First-principles data

Task: estimate the HSE06 hybrid DFT result for Mn$_2$B$_3$ in No. 194.
Answer: near-Fermi-level density of states (DOS, window half-width ≈ 0.2 eV) 0.187 states/eV per atom, G$_H$ 233.9 GPa, Hill-averaged Young's modulus 565.0 GPa, elastic stiffness coefficient c$_{11}$ 543.5 GPa, elastic stiffness coefficient c$_{12}$ 195.5 GPa and elastic stiffness coefficient c$_{13}$ 168.4 GPa